Computed values

When scission of surface-bound COOH into surface-bound CO and OH on Pt(111) is calculated with harmonic transition-state theory on rev-vdW-DF2 (remark: this method missed its lab check on barriers), the log10 of the forward rate constant in s⁻¹ (200 °C) is 7.6, the log10 of the forward rate constant in s⁻¹ (300 °C) is 8.6, the log10 of the forward rate constant in s⁻¹ (400 °C) is 9.3 and the log10 of the backward rate constant in s⁻¹ (300 °C, per site at unit coverages) is 9.0. We ran harmonic transition-state theory on r2SCAN+rVV10//rev-vdW-DF2 on the loss of hydrogen from SiH2N(C(CH3)(NCH3))(CH3)* to yield SiHN(C(CH3)(NCH3))(CH3)* and H* on the Si-terminated (011) facet of IrSi (Miller indices for a unit cell with b < a < c) (remark: the same calculation in rev-vdW-DF2 missed its lab check on barriers; the saddle has no imaginary mode on a rigid slab; the barrier may be too low, as DFT didn't follow the whole path) and found that its log10 of the forward rate constant in s⁻¹ (200 °C) is 9.0, its log10 of the forward rate constant in s⁻¹ (300 °C) is 9.8, its log10 of the forward rate constant in s⁻¹ (400 °C) is 10.3 and its log10 of the backward rate constant in s⁻¹ (300 °C, per site at unit coverages) is 4.8. When conversion of the ring species cyclo[CH(CH2CH3)CH2CH2CH2CH2]* to cyclo[C(CH2CH3)CH2CH2CH2CH2]* with release of H* onto Ir(111) is calculated with harmonic transition-state theory on RPBE//rev-vdW-DF2 (remark: further bonds break past the saddle; the reactant is unbound in this method, so this means little), the log10 of the forward rate constant in s⁻¹ (200 °C) is 6.4, the log10 of the forward rate constant in s⁻¹ (300 °C) is 7.5 and the log10 of the forward rate constant in s⁻¹ (400 °C) is 8.3. We ran harmonic transition-state theory on optB88-vdW//rev-vdW-DF2 on the reaction Al(CH3CH(CH2)CH3)F* → Al(CH3CH(CH2)CH3)* + F* on Al/Ir-terminated IrAl(110) (remark: the same calculation in rev-vdW-DF2 missed its lab check on barriers) and found that its log10 of the forward rate constant in s⁻¹ (200 °C) is 3.9, its log10 of the forward rate constant in s⁻¹ (300 °C) is 5.5, its log10 of the forward rate constant in s⁻¹ (400 °C) is 6.6 and its log10 of the backward rate constant in s⁻¹ (300 °C, per site at unit coverages) is 12.2. When the reaction RuCp(CO)* → Ru(CO)* + (Cp)* on Ru(10-15) is calculated with harmonic transition-state theory on r2SCAN+rVV10//rev-vdW-DF2 (remark: the same calculation in rev-vdW-DF2 missed its lab check on barriers), the log10 of the forward rate constant in s⁻¹ (200 °C) is 4.9, the log10 of the forward rate constant in s⁻¹ (300 °C) is 6.4, the log10 of the forward rate constant in s⁻¹ (400 °C) is 7.5 and the log10 of the backward rate constant in s⁻¹ (300 °C, per site at unit coverages) is 7.6. When the reaction Ti(CH3CH(CH3)O)(NH)* → Ti(CH3CH(CH3)O)N* + H* on N/Ti-terminated TiN(100) is calculated with harmonic transition-state theory on rev-vdW-DF2 (remark: this method missed its lab check on barriers; the barrier may be too low, as DFT didn't follow the whole path), the log10 of the forward rate constant in s⁻¹ (200 °C) is 2.7, the log10 of the forward rate constant in s⁻¹ (300 °C) is 4.5, the log10 of the forward rate constant in s⁻¹ (400 °C) is 5.8 and the log10 of the backward rate constant in s⁻¹ (300 °C, per site at unit coverages) is 13.1. When the reaction SiF3* → SiF2* + F* on Si-terminated MnP-type RhSi(011) (axes b < a < c) is calculated with harmonic transition-state theory on rev-vdW-DF2 (remark: this method missed its lab check on barriers), the log10 of the forward rate constant in s⁻¹ (200 °C) is 11.2, the log10 of the forward rate constant in s⁻¹ (300 °C) is 11.4, the log10 of the forward rate constant in s⁻¹ (400 °C) is 11.5 and the log10 of the backward rate constant in s⁻¹ (300 °C, per site at unit coverages) is 8.2. When loss of one I atom from adsorbed SiBr3I to the surface, forming SiBr3* and I*, on Si-terminated WSi2(112) in the tetragonal phase is calculated with harmonic transition-state theory on rev-vdW-DF2 (remark: this method missed its lab check on barriers; an adsorbate has partly split), the log10 of the forward rate constant in s⁻¹ (200 °C) is 8.6, the log10 of the forward rate constant in s⁻¹ (300 °C) is 9.3 and the log10 of the forward rate constant in s⁻¹ (400 °C) is 9.7. When the reaction Ru(Me-amd)(CO)* → Ru(Me-amd)* + CO* on Ru/Si-terminated CsCl-type RuSi(110) (Me-amd: N,N'-dimethylacetamidinate) is calculated with harmonic transition-state theory on optB88-vdW//rev-vdW-DF2 (remark: the same calculation in rev-vdW-DF2 missed its lab check on barriers), the log10 of the forward rate constant in s⁻¹ (200 °C) is 2.6, the log10 of the forward rate constant in s⁻¹ (300 °C) is 4.3, the log10 of the forward rate constant in s⁻¹ (400 °C) is 5.5 and the log10 of the backward rate constant in s⁻¹ (300 °C, per site at unit coverages) is 8.3. We ran harmonic transition-state theory on rev-vdW-DF2 on Si2H6* + Cl* -> SiH3SiH2* + HCl* on Co/Si-terminated CoSi (100) (remark: this method missed its lab check on barriers) and found that its log10 of the forward rate constant in s⁻¹ (200 °C, per site at unit coverages) is 5.4, its log10 of the forward rate constant in s⁻¹ (300 °C, per site at unit coverages) is 6.7, its log10 of the forward rate constant in s⁻¹ (400 °C, per site at unit coverages) is 7.6 and its log10 of the backward rate constant in s⁻¹ (300 °C, per site at unit coverages) is 10.1. We ran harmonic transition-state theory on optB88-vdW//rev-vdW-DF2 on the reaction Ti(cyclo[CCHCHCHCHCH])(C6H6)* → Ti(C6H6)* + cyclo[CCHCHCHCHCH]* on Si-terminated C54-TiSi2(111) (remark: the same calculation in rev-vdW-DF2 missed its lab check on barriers; the saddle has no imaginary mode on a rigid slab) and found that its log10 of the forward rate constant in s⁻¹ (200 °C) is 9.5, its log10 of the forward rate constant in s⁻¹ (300 °C) is 10.0, its log10 of the forward rate constant in s⁻¹ (400 °C) is 10.4 and its log10 of the backward rate constant in s⁻¹ (300 °C, per site at unit coverages) is 1.6. We ran harmonic transition-state theory on r2SCAN+rVV10//rev-vdW-DF2 on the reaction SiC* → C* + Si* on Si-terminated NbSi2(10-12) (remark: the same calculation in rev-vdW-DF2 missed its lab check on barriers) and found that its log10 of the forward rate constant in s⁻¹ (200 °C) is -3.5, its log10 of the forward rate constant in s⁻¹ (300 °C) is -0.6, its log10 of the forward rate constant in s⁻¹ (400 °C) is 1.5 and its log10 of the backward rate constant in s⁻¹ (300 °C, per site at unit coverages) is 7.9. When the reaction Cu(cod)* → Cu(cyclo[CCH2CH2CHCHCH2CH2CH])* + H* on Al-terminated θ-CuAl2(001) (cod: 1,5-cyclooctadiene) is calculated with harmonic transition-state theory on optB88-vdW//rev-vdW-DF2 (remark: the same calculation in rev-vdW-DF2 missed its lab check on barriers), the log10 of the forward rate constant in s⁻¹ (200 °C) is 3.3, the log10 of the forward rate constant in s⁻¹ (300 °C) is 5.1 and the log10 of the forward rate constant in s⁻¹ (400 °C) is 6.4. When dissociation of adsorbed CHNH2 into CHNH* and H* on Al-terminated Al3Ti(110) is calculated with harmonic transition-state theory on r2SCAN+rVV10//rev-vdW-DF2 (remark: the same calculation in rev-vdW-DF2 missed its lab check on barriers), the log10 of the forward rate constant in s⁻¹ (200 °C) is 3.7, the log10 of the forward rate constant in s⁻¹ (300 °C) is 5.3, the log10 of the forward rate constant in s⁻¹ (400 °C) is 6.4 and the log10 of the backward rate constant in s⁻¹ (300 °C, per site at unit coverages) is 2.4. We ran harmonic transition-state theory on r2SCAN+rVV10//rev-vdW-DF2 on the surface reaction AlH(CH3)2* + Ti(CH3)Cl3* → AlH(CH3)2Cl* + Ti(CH3)Cl2* on the Al-terminated γ-TiAl(110) surface (remark: the same calculation in rev-vdW-DF2 missed its lab check on barriers; the slab's lower magnetic state isn't used) and found that its log10 of the forward rate constant in s⁻¹ (200 °C, per site at unit coverages) is 0.7, its log10 of the forward rate constant in s⁻¹ (300 °C, per site at unit coverages) is 2.9 and its log10 of the forward rate constant in s⁻¹ (400 °C, per site at unit coverages) is 4.4. We ran harmonic transition-state theory on RPBE//rev-vdW-DF2 on the elementary step Al(CH2CHCH2)* + * → Al* + CH2CHCH2* on CoAl(110) (Al/Co termination) and found that its log10 of the forward rate constant in s⁻¹ (200 °C) is 3.8, its log10 of the forward rate constant in s⁻¹ (300 °C) is 5.5, its log10 of the forward rate constant in s⁻¹ (400 °C) is 6.8 and its log10 of the backward rate constant in s⁻¹ (300 °C, per site at unit coverages) is 7.4. We ran harmonic transition-state theory on rev-vdW-DF2 on the reaction CH3C(CH2)NH2* → CH2C(CH2)NH2* + H* on Si-terminated CoSi2(111) (remark: this method missed its lab check on barriers) and found that its log10 of the forward rate constant in s⁻¹ (200 °C) is 5.8, its log10 of the forward rate constant in s⁻¹ (300 °C) is 7.0, its log10 of the forward rate constant in s⁻¹ (400 °C) is 7.8, its log10 of the backward rate constant in s⁻¹ (300 °C, per site at unit coverages) is 6.4 and its log10 of the reaction probability per collision from the gas (300 °C) is -0.6. When the reaction MoO(OH)Cl* → Mo(OH)Cl* + O* on Mo/N-terminated β-Mo2N(001) is calculated with harmonic transition-state theory on rev-vdW-DF2 (remark: this method missed its lab check on barriers), the log10 of the forward rate constant in s⁻¹ (200 °C) is -0.4, the log10 of the forward rate constant in s⁻¹ (300 °C) is 1.9, the log10 of the forward rate constant in s⁻¹ (400 °C) is 3.4 and the log10 of the backward rate constant in s⁻¹ (300 °C, per site at unit coverages) is 7.9. We ran harmonic transition-state theory on RPBE//rev-vdW-DF2 on the reaction TaI* + H* → Ta* + HI* on N-terminated ε-TaN(10-11) (remark: no saddle, and the path may rise further) and found that its log10 of the forward rate constant in s⁻¹ (200 °C, per site at unit coverages) is -23.3, its log10 of the forward rate constant in s⁻¹ (300 °C, per site at unit coverages) is -16.8, its log10 of the forward rate constant in s⁻¹ (400 °C, per site at unit coverages) is -12.1 and its log10 of the backward rate constant in s⁻¹ (300 °C, per site at unit coverages) is 8.9. When the reaction CH3OH* → CH2OH* + H* on Mo(111) is calculated with harmonic transition-state theory on optB88-vdW//rev-vdW-DF2 (remark: the same calculation in rev-vdW-DF2 missed its lab check on barriers), the log10 of the forward rate constant in s⁻¹ (200 °C) is 4.6, the log10 of the forward rate constant in s⁻¹ (300 °C) is 5.9, the log10 of the forward rate constant in s⁻¹ (400 °C) is 6.9, the log10 of the backward rate constant in s⁻¹ (300 °C, per site at unit coverages) is 3.1 and the log10 of the reaction probability per collision from the gas (300 °C) is -2.3. When the reaction cyclo[CH(SiI3)CHCHCHCH]* → cyclo[CH(SiI2)CHCHCHCH]* + I* on Ni/Si-terminated NiSi(111) is calculated with harmonic transition-state theory on RPBE//rev-vdW-DF2, the log10 of the forward rate constant in s⁻¹ (200 °C) is 7.7, the log10 of the forward rate constant in s⁻¹ (300 °C) is 8.5, the log10 of the forward rate constant in s⁻¹ (400 °C) is 9.1, the log10 of the backward rate constant in s⁻¹ (300 °C, per site at unit coverages) is -0.4 and the log10 of the reaction probability per collision from the gas (300 °C) is -7.6. When the reaction Al(C2H5)2(EtCp)* → Al(C2H5)2* + (EtCp)* on Al/Ni-terminated NiAl(110) is calculated with harmonic transition-state theory on RPBE//rev-vdW-DF2 (remark: a bond is so stretched that an adsorbate may be little more than its pieces; only an estimate, as no saddle converged; the reactant is unbound in this method, so this means little), the log10 of the forward rate constant in s⁻¹ (200 °C) is 8.0, the log10 of the forward rate constant in s⁻¹ (300 °C) is 8.9 and the log10 of the forward rate constant in s⁻¹ (400 °C) is 9.5. When the reaction BHCl2* → BHCl* + Cl* on Co(0001) is calculated with harmonic transition-state theory on RPBE//rev-vdW-DF2, the log10 of the forward rate constant in s⁻¹ (200 °C) is 11.2, the log10 of the forward rate constant in s⁻¹ (300 °C) is 11.5, the log10 of the forward rate constant in s⁻¹ (400 °C) is 11.7, the log10 of the backward rate constant in s⁻¹ (300 °C, per site at unit coverages) is 5.4 and the log10 of the reaction probability per collision from the gas (300 °C) is -0.9. When Hf(N(CH3)2)2* → Hf(N(CH3)2)* + N(CH3)2* on the Hf/N-terminated HfN(100) surface is calculated with harmonic transition-state theory on rev-vdW-DF2 (remark: this method missed its lab check on barriers; the program warned about an electronic state), the log10 of the forward rate constant in s⁻¹ (200 °C) is -2.9, the log10 of the forward rate constant in s⁻¹ (300 °C) is -0.2, the log10 of the forward rate constant in s⁻¹ (400 °C) is 1.8 and the log10 of the backward rate constant in s⁻¹ (300 °C, per site at unit coverages) is 9.2.